Calculated properties

1. ordered inverse spinel SnZn2O4 (#91), substitutional W impurity at the Sn site (W_Sn), growth conditions chosen to minimise the dopant's formation energy, chemical potentials of -1.16 eV (W) and 0 eV (Sn) referenced to the elements: r²SCAN with HSE06 band edges + a polaron self-interaction correction (remark: not checked against measurements) defect formation energy of the +1 charge state for EF at the valence band edge -2.37 eV
2. β-Si3N4(0001) with 6.0 NH2 and 6.0 NH per nm², band of the Si-N stretch of NH2 bonded to Si (2 modes per cell) at the reacting site before the step N-H* + SiH3(NiPr2) → N-SiH3* + HNiPr2, 1.5 nm² cell: r²SCAN+rVV10 mean bond length ⟨r⟩ of the stretching bonds 1.728 Å, k∥ (Cartesian, interatomic, along the bond) 20.2 eV/Å²
3. 4-layer GaSe with AbbA CaaC AccA CbbC stacking, stacking notation starts at the bottom, capitals mark anions: optB86b-vdW (remark: not checked against measurements) average electrostatic potential at the atoms of layer 2 relative to those of layer 1 (layers numbered from the bottom) 36.0 mV, average electrostatic potential at the atoms of layer 3 relative to those of layer 2 (layers numbered from the bottom) 0.0 mV, average electrostatic potential at the atoms of layer 4 relative to those of layer 3 (layers numbered from the bottom) -36.0 mV
4. P on Ge's site near the interface of GeO2 on Ge(001), 3.6 Å into the Ge from interface 1: TASK (remark: one site in one model; a metastable level in HSE06; the same calculation in HSE06 missed its lab check) energy of the +1/0 charge transition level above the valence-band maximum of germanium 0.51 eV, energy of the 0/-1 charge transition level above the valence-band maximum of germanium 0.32 eV
5. Ru (Fm-3m), under a constant hydrostatic pressure of 4 GPa, in tension along [100], other stresses relaxed, stress and strain counted from the hydrostatic state: r²SCAN lowest phonon frequency at 5% tensile strain (small-supercell wavevectors, translational modes excluded, negative if imaginary) 2.60 THz
6. InGaZnO4 quenched into the amorphous state at 270 K ps⁻¹, In atom (neighbours O at 2.12, 2.14, 2.16, 2.19, 2.27 and 2.34 Å; nearest metal Zn at 2.89 Å; 4.63 Å from the defect) at an O vacancy with one H 3.0 Å away (charge 0; as H on metal; the missing O was bonded to 1 In, 1 Ga and 1 Zn; the metals nearest to the vacant site are Zn at 1.7 Å, In at 2.1 Å, Ga at 2.5 Å, Zn at 3.2 Å and Zn at 3.5 Å): LAK on r²SCAN geometries (remark: a learned potential made the glass; this form is never the stable one in HSE06) s-orbital spin population in the atom's PAW sphere 0.002 electrons, on-site p spin magnetisation within the PAW radius 0.000 electrons, on-site d spin population (PAW sphere) 0.000 electrons
7. bare wurtzite ZnO(10-10), etch step (*Br)2(*O)2(*OH)Zn → the surface without it + ZnBr2(g) (ZnBr2 leaving; once the site has reacted with 2 HBr), 1.34 nm² cell: HSE06-D3(BJ)//r²SCAN+rVV10 (remark: not checked against measurements; it's only for a move to another site) ΔEr for forming the adsorbed products, before they desorb 0.16 eV
8. m-HfO2, La-W pair (La_Hf–W_Hf), charge 0, spin 1/2, about C1 symmetry, nucleus: O with 1 W at 2.08 Å and 3 Hf at 2.18 to 2.29 Å, 2.08 Å from the atom with the most spin: HSE06 ¹⁷O Fermi contact term 0.43 MHz, axial component of the ¹⁷O hyperfine tensor, (A∥ − A_iso)/2 -4.33 MHz, eQV_zz/h at the ¹⁷O nucleus -2.38 MHz, ηQ 0.49, net unpaired spin inside the atomic Voronoi polyhedron 0.031 electrons, spin-up minus spin-down p occupation in the atom's PAW sphere 0.008 electrons
9. 6-cation-layer free-standing (-201) slab of C2/m θ-Al2O3, planes indexed in a 11.8 × 2.9 × 5.6 Å lattice, (2×1) surface mesh, loading of 2 HF/41 Å² on each face: PBEsol on r²SCAN+rVV10 geometries (remark: not checked against measurements) surface energy σ (mean of both faces, relative to the crystal and free HF at 0 K) -0.42 J/m2, energy with respect to the bulk α phase (corundum, R-3c) and gas-phase HF at 0 K 4.2 meV per cation, E(parent) − E(α, corundum, R-3c) 94.7 meV per cation, adsorption energy per HF relative to the bare film (negative if favorable) -2.197 eV
10. substrate-free ZrO2 film 6 cation layers thick, cut parallel to the (-111) plane of the monoclinic P21/c crystal, clean film with 1 Zn on the Zr sublattice and 1 O vacancy per cell (A = 44 Å²), Zn in the second-outermost cation layer: one-shot HSE06 on r²SCAN+rVV10 orbitals and geometries (remark: not checked against measurements; the k-mesh can miss a band edge) ionisation energy at the face closer to the dopants 7.56 eV, ionization energy (IE) on the side opposite the dopants 7.59 eV, EEA at the dopant-side face 2.41 eV, EA (far face) 2.43 eV, computed VBM–CBM gap (counting any surface states) 5.16 eV
11. (111) surface of TiN with a full NH overlayer where the next nitrogen layer would lie, Si atom (in C4H12NSi; bonded to 2 H and N, and to N of the surface) of the adsorbed product of the step N-H* + SiH2(NEt2)2 → N-SiH2(NEt2)* + HNEt2, 1.08 nm⁻² coverage: r²SCAN+rVV10 (remark: an idealized termination; the product may have lower forms) d(Si–H) 1.50 Å, d(Si–N) 1.74 Å, bond length between adsorbate Si and surface N 1.70 Å, z coordinate relative to the highest non-hydrogen atom of the slab without adsorbate 1.8 Å
12. zinc-blende InP (#216), substitutional As impurity at the In site (As_In), net spin moment: 1 μB for charge +1, 0 μB for charge 0: DD-r²SCAN (remark: such values missed their lab check) spectral width of the emission at T = 0 K (e⁻ capture, initial q = +1) 0.16 eV, photoluminescence linewidth at 0 K for recombination of a valence-band hole with the defect in charge state 0 0.16 eV
13. amorphous ZnSnO3, reaction Sn-O + H2 → Sn-H + H-O of one molecule with one Sn-O bond, at one 1.96 Å bond picked for a low transition state, with the attacked Sn bonded to 5 O, and the leaving O to 2 Zn and 1 Sn at angles of 104° and 124° to the bond: r²SCAN+rVV10 (remark: a learned potential made the glass; the energy may include a settling of the glass) zero-point correction ΔE_ZPE for the intact molecule adjacent to the bond before reaction (vs. isolated molecule and pristine glass) 0.18 eV
14. antiferrodistortive TiSrO3, substitutional Cr impurity at the Ti site (Cr_Ti), charge 0, spin 1, about C1 symmetry, nucleus: Cr with 6 O at 1.80 to 2.01 Å, part of the defect and with the most spin: PBEsol on HSE06 geometries (remark: not checked against measurements; some of the distortion may be the host's own) chromium-53 nuclear quadrupole coupling constant (NQCC) 20.6 MHz
15. coherent epitaxial Si0.5Ge0.5 film on Si(001), Ge atom (bonded to 1 Si at 2.43 Å and 2 Ge at 2.46 to 2.61 Å; 2.0 Å from the defect's centre; 4.9 Å into the Si0.5Ge0.5 from the interface) at a Si vacancy (charge -1; spin moment 1 μB; 3.5 Å into the Si0.5Ge0.5 from the interface) in a stack: r²SCAN ΔSCF on HSE06 geometries (remark: atoms' shifts narrowly missed their lab check; one small model of the interface; the mean of any spin-split line; includes a move of the unpaired electrons, which photoemission may not show) Ge 2p BE shift (reference: mean line position inside defect-free Si0.5Ge0.5) -0.36 eV
16. periodic (111) heterostructure of alternating BaTiO3 and CaTiO3 perovskite layers, 1 and 1 cation planes in turn, stress-free, space group R3, pseudocubic axes a ≤ b ≤ c, single domain at 0 K and fixed strain: LDA (remark: the same calculation in r2SCAN+rVV10 missed its lab check; the cell is polar, so this may be a frozen ferroelectric's response) min. principal dielectric constant (static) 42.9, intermediate principal value of the static permittivity tensor 65.1, largest principal static dielectric constant 65.1
17. ZrN (#225), randomly distributed F_N substitutional defects, c = 12.0/100 per lattice site, or 24% relative to N sites only: PBEsol (remark: many defects may have changed form on relaxing) rms displacement u_rms of atoms from their lattice sites 0.49 Å, peak principal strain w.r.t. the perfect crystal of equal volume, any cell, error up to 2 percentage points 1.0 %
18. amorphous Ga-Zn-O with Ga:Zn = 2:1, Ga atom (bonded to 4 O; 3.95 Å from the defect) at interstitial H (charge -1; as a hydroxyl; nearest metals Ga at 2.5 Å, Zn at 2.5 Å, Ga at 2.5 Å, Ga at 2.7 Å and Ga at 2.8 Å): r²SCAN (remark: such values missed their lab check; a learned potential made the glass; metals trap two of the electrons) nuclear quadrupole coupling constant C_Q of ⁷¹Ga 11.7 MHz, asymmetry parameter η of the electric field gradient tensor 0.32
19. Zn-substituted tetragonal MoSi2(110) (one Mo site, 0.1 Å below the Mo/Si-terminated surface): rev-vdW-DF2 vertical offset of Zn above the highest atoms of the clean substrate -0.10 Å, off-centre displacement of the zinc atom 0.00 Å, minimum Zn–Si interatomic distance 2.60 Å, minimum Zn–Mo interatomic distance 3.13 Å, Bader effective charge of Zn 0.09 e, maximal displacement magnitude among host atoms 0.09 Å
20. bare Ni(111), Cl atom (bonded to 3 Ni of the surface) of the adsorbed product of the step MoO2Cl2 → MoO2Cl* + Cl*, coverage 1.20 per nm²: r²SCAN ΔSCF on r²SCAN+rVV10 geometries (remark: not checked against measurements; the product may have lower forms) BE(Cl 2p3/2) + Φ(adsorbate-free surface) − BE(Cl 2p3/2, Cl bonded to Mo in MoO2Cl2 gas) -3.01 eV, Cl 2p3/2 BE shift, initial-state part (adsorbate-free surface WF added, reference: Cl bonded to Mo in gas-phase MoO2Cl2) -0.09 eV, Cl 2p3/2 BE shift due to final-state effects, referenced to Cl bound to Mo in MoO2Cl2 vapor (WF of the adsorbate-free surface added to the BE) -2.92 eV
21. W2C (#162), substitutional Zr impurity at the W site (Zr_W), rich limits from the elemental reference phases or the onset of spontaneous vacancy formation, neglecting secondary compound phases: RPBE on r²SCAN geometries (remark: not checked against measurements) solution energy of Zr under W-rich conditions, relative to bulk Zr -1.25 eV, solution energy of Zr under C-rich conditions, relative to bulk Zr -1.30 eV
22. α-cristobalite SiO2(101) with 4.9 single silanols per nm², C atom (in a molecule with no bond to the surface; bonded to 2 H, C and Ru) of intact adsorbed RuCpEt(CO)2, coverage 0.61 per nm²: r²SCAN ΔSCF on r²SCAN+rVV10 geometries (remark: not checked against measurements) core-level C 1s binding-energy shift (relative to C bonded to 2 H, C and Ru in gaseous RuCpEt(CO)2) 0.24 eV, initial-state part of the C 1s shift (relative to C bonded to 2 H, C and Ru in gaseous RuCpEt(CO)2) 0.79 eV, final-state (screening) part of the C 1s shift (relative to C bonded to 2 H, C and Ru in gaseous RuCpEt(CO)2) -0.55 eV
23. gas-phase ligand exchange Ir(acac)3 + AlH3 → IrH(acac)2 + AlH2(acac), acac: acetylacetonate: transition-state theory with Eckart tunneling on r²SCAN-D4//ωB97X-D3(BJ) (remark: not checked against measurements; in ωB97M-V at 300 °C it's limited by collisions, so only an upper bound; part of the path wasn't followed, so the barrier may be higher; a far lower saddle may exist; overstated, as the saddle lies below the reactants) log10 rate constant (cm3 molecule-1 s-1, 100 °C, high-P limit) -9.4, log10 rate constant (cm3 molecule-1 s-1, 200 °C, high-P limit) -9.4, log10 rate constant (cm3 molecule-1 s-1, 300 °C, high-P limit) -9.5, log10 rate constant (cm3 molecule-1 s-1, 400 °C, high-P limit) -9.9
24. AlCo (#221), under (001)[100] shear, all other stress components relaxed: r²SCAN (remark: run without spin, though a magnetic state lies lower at the highest stress) relative volume change at 21% shear strain 3.5 %, relative volume change at 24.5% shear strain 4.8 %, relative volume change at 28% shear strain 6.2 %, relative volume change at 31.5% shear strain 7.7 %, relative volume change at 35% shear strain 9.3 %
25. SiH3N(CH3)2(ads) → SiH2N(CH3)2(ads) + H(ads) on Me-amd-precovered (1.9 nm⁻²) Ni/Si-terminated NiSi(111), 1.54 nm² cell, Me-amd: N,N'-dimethylacetamidinate: optB88-vdW//rev-vdW-DF2 (remark: the same calculation in rev-vdW-DF2 missed its lab check on clean surfaces' barriers; the layer rearranges into a higher form than its reference, and a lower one may exist; the search may have missed a lower arrangement of the layer) TS energy vs. gas-phase reactant -0.55 eV
26. reaction MoCp(CO)2(NO)* → MoCp(CO)(NO)* + CO* on Mo(321) precovered with 10.8 NH per nm², 1.67 nm² of surface per periodic cell: r²SCAN+rVV10//rev-vdW-DF2 (remark: the same calculation in rev-vdW-DF2 missed its lab check on clean surfaces' barriers; the saddle has no imaginary mode on a rigid slab; an earlier saddle may be higher; it binds differently on the clean surface; the top lies below the separated reactants or products) transition-state energy relative to that on the clean surface, both referenced to the gas phase 4.10 eV
27. SiMe3Cl adsorbed on Ge(100)-(2×1), with one SH and one H on each dimer, and every SH on the same side of the row, coverage 0.78 per nm², intact: r²SCAN+rVV10 (remark: not checked against measurements) adsorbate binding energy Eb (more negative = stronger binding) -0.38 eV
28. CH4 adsorbed on the CH3-precovered Al-terminated Al3Ta(110) surface (8.6 CH3/nm²), 1.4 nm² of surface per periodic cell: rev-vdW-DF2 (remark: the layer has a lower arrangement that the search missed) C–H bond length in the adsorbate 1.10 Å
29. V_O defect in the interface region of Si4O5N2 on Si(001), 1.3 Å into the Si from interface 2, total charge +1, reaction: Si-H-Si → Si-Si + H on a nearby anion: HSE06 + transition-state theory with a kT/h prefactor (remark: one path at one site in one model; not checked against measurements) log10 of the ZPE-corrected forward rate constant in s⁻¹ at 125 °C -3.7, log10 of the ZPE-corrected forward rate constant in s⁻¹ at 400 °C 3.3
30. H/InN(0001), reaction B(C2H5)3(g) + H* → B(C2H5)2* + C2H6(g) (exchange with a surface group; the molecule's C atom bonds to the surface group's H atom, and the rest of the molecule stays on the surface) at a surface In atom, θ(H) = 3/4, in-plane cell area 1.30 nm²: r²SCAN+rVV10 (remark: not checked against measurements) ΔE_ads before reaction (negative if bound) -0.72 eV, reaction energy ΔE, separated reactants → separated products -0.27 eV, E_rxn with the gaseous product still adsorbed, relative to the separated reactants -0.45 eV, desorption energy of the gaseous product 0.19 eV
31. Si3H8 adsorbed on the PF3-precovered Si-terminated NiSi2(111) surface (1.7 PF3/nm²), 1.15 nm² of surface per periodic cell: optB88-vdW//rev-vdW-DF2 (remark: the same calculation in rev-vdW-DF2 missed its lab check on clean surfaces) adsorption energy ΔE_ads (exothermic negative) -0.77 eV, change in adsorption energy relative to the clean surface (positive = weaker binding) -0.13 eV
32. alpha-quartz GeO2 (#152), F-F pair (F_O–F_O), charge -1, spin 1/2, about C1 symmetry, nucleus: F with 1 Ge at 1.73 Å, part of the defect, 2.58 Å from the atom with the most spin: PBEsol on HSE06 geometries (remark: this charge is never the stable one) net unpaired spin inside the atomic Voronoi polyhedron 0.040 electrons